Simulation summary

We ran transition-state theory on RPBE with r²SCAN+rVV10's prefactor on a single W adatom on Ta(110) with Pt in a quarter of its top layer (remark: not checked against measurements; the added element's arrangement is assumed; the prefactor is assumed, and may be tenfold off) and found that its surface exchange rate per path for the adatom at 25 °C is 1.1e-05 s⁻¹, its surface exchange rate per path for the adatom at 100 °C is 0.038 s⁻¹, its surface exchange rate per path for the adatom at 250 °C is 400 s⁻¹ and its surface exchange rate per path for the adatom at 400 °C is 69000 s⁻¹.

When an Au monomer on Mo(100) is calculated with transition-state theory on r²SCAN+rVV10 with PBEsol's prefactor (remark: this method missed its lab check on barriers; probably depends on the cell's size; the slab's magnetism may be an artefact; the prefactor is assumed, and may be tenfold off), the surface exchange rate per path for the adatom at 25 °C is 3.7e-09 s⁻¹, the surface exchange rate per path for the adatom at 100 °C is 5e-05 s⁻¹, the surface exchange rate per path for the adatom at 250 °C is 2.6 s⁻¹ and the surface exchange rate per path for the adatom at 400 °C is 1000 s⁻¹.

We ran transition-state theory on RPBE with r²SCAN+rVV10's prefactor on a Zr monomer on Au(100) (remark: the same calculation in r2SCAN+rVV10 missed its lab check on barriers; the adatom is metastable, as it's lower once it enters or rearranges the surface; the prefactor is assumed, and may be tenfold off; only a scale, as the barrier is under 3 kT) and found that its surface exchange rate per path for the adatom at 25 °C is 3.5e+12 s⁻¹, its surface exchange rate per path for the adatom at 100 °C is 3.6e+12 s⁻¹, its surface exchange rate per path for the adatom at 250 °C is 3.8e+12 s⁻¹ and its surface exchange rate per path for the adatom at 400 °C is 3.9e+12 s⁻¹.

When a single Co adatom on Al(111) with Mg in a quarter of its top layer is calculated with transition-state theory on PBEsol with r²SCAN+rVV10's prefactor (remark: not checked against measurements; the adatom is metastable, as it's lower once it enters or rearranges the surface; functionals disagree on its spin; the added element's arrangement is assumed; the prefactor is assumed, and may be tenfold off; only a scale, as the barrier is under 3 kT), the surface exchange rate per path for the adatom at 25 °C is 4.3e+12 s⁻¹, the surface exchange rate per path for the adatom at 100 °C is 4.3e+12 s⁻¹, the surface exchange rate per path for the adatom at 250 °C is 4.4e+12 s⁻¹ and the surface exchange rate per path for the adatom at 400 °C is 4.4e+12 s⁻¹.

When a Ta monomer on Pt(100) is calculated with transition-state theory on RPBE with r²SCAN+rVV10's prefactor (remark: the same calculation in r2SCAN+rVV10 missed its lab check on barriers; the adatom is metastable, as it's lower once it enters or rearranges the surface; the prefactor is assumed, and may be tenfold off; only a scale, as the barrier is under 3 kT), the surface exchange rate per path for the adatom at 25 °C is 4.5e+11 s⁻¹, the surface exchange rate per path for the adatom at 100 °C is 6.4e+11 s⁻¹, the surface exchange rate per path for the adatom at 250 °C is 9.7e+11 s⁻¹ and the surface exchange rate per path for the adatom at 400 °C is 1.2e+12 s⁻¹.

When a single Ru adatom on Cu(111) with Ag in a quarter of its top layer is calculated with transition-state theory on PBEsol with r²SCAN+rVV10's prefactor (remark: not checked against measurements; the added element's arrangement is assumed; the prefactor is assumed, and may be tenfold off), the surface exchange rate per path for the adatom at 25 °C is 0.0039 s⁻¹, the surface exchange rate per path for the adatom at 100 °C is 3.8 s⁻¹, the surface exchange rate per path for the adatom at 250 °C is 9600 s⁻¹ and the surface exchange rate per path for the adatom at 400 °C is 740000 s⁻¹.

When a Zn monomer on Pd(100) is calculated with transition-state theory on PBEsol (remark: the same calculation in r2SCAN+rVV10 missed its lab check on barriers; the prefactor is assumed, and may be tenfold off), the surface exchange rate per path for the adatom at 25 °C is 0.00012 s⁻¹, the surface exchange rate per path for the adatom at 100 °C is 0.26 s⁻¹, the surface exchange rate per path for the adatom at 250 °C is 1600 s⁻¹ and the surface exchange rate per path for the adatom at 400 °C is 210000 s⁻¹.

We ran transition-state theory on r²SCAN+rVV10 on a Hf monomer on Ir(100) (remark: this method missed its lab check on barriers; the prefactor is assumed, and may be tenfold off) and found that its surface exchange rate per path for the adatom at 25 °C is 8.5e-17 s⁻¹, its surface exchange rate per path for the adatom at 100 °C is 4.3e-11 s⁻¹, its surface exchange rate per path for the adatom at 250 °C is 0.00014 s⁻¹ and its surface exchange rate per path for the adatom at 400 °C is 0.55 s⁻¹.

We ran transition-state theory on r²SCAN+rVV10 with RPBE's prefactor on a Rh monomer on Fe(100) (remark: this method missed its lab check on barriers; the prefactor is assumed, and may be tenfold off) and found that its surface exchange rate per path for the adatom at 25 °C is 2.5e-10 s⁻¹, its surface exchange rate per path for the adatom at 100 °C is 6.9e-06 s⁻¹, its surface exchange rate per path for the adatom at 250 °C is 0.80 s⁻¹ and its surface exchange rate per path for the adatom at 400 °C is 510 s⁻¹.

We ran transition-state theory on PBEsol with r²SCAN+rVV10's prefactor on a single Sn adatom on Ag(100) (remark: the same calculation in r2SCAN+rVV10 missed its lab check on barriers; the prefactor is assumed, and may be tenfold off) and found that its surface exchange rate per path for the adatom at 25 °C is 100 s⁻¹, its surface exchange rate per path for the adatom at 100 °C is 12000 s⁻¹, its surface exchange rate per path for the adatom at 250 °C is 2.9e+06 s⁻¹ and its surface exchange rate per path for the adatom at 400 °C is 6e+07 s⁻¹.

We ran transition-state theory on RPBE with PBEsol's prefactor on an individual cobalt adatom on a two-monolayer pseudomorphic copper film on Rh(111) (remark: not checked against measurements; the added element's arrangement is assumed; the prefactor is assumed, and may be tenfold off) and found that its surface exchange rate per path for the adatom at 25 °C is 2.3 s⁻¹, its surface exchange rate per path for the adatom at 100 °C is 620 s⁻¹, its surface exchange rate per path for the adatom at 250 °C is 370000 s⁻¹ and its surface exchange rate per path for the adatom at 400 °C is 1.3e+07 s⁻¹.